Computed values

Calculations on tetragonal AlReGe in P4/nmm with PET-OMAD-S (machine-learned potential) yield a single-crystal elastic constant C44 of 148.2 GPa, a Poisson's ratio (Hill) of 0.212, a longitudinal wave speed c_L in a polycrystal of 5.775 km/s, a v_t (polycrystal) of 3.490 km/s and a θ_D^el of 473.7 K.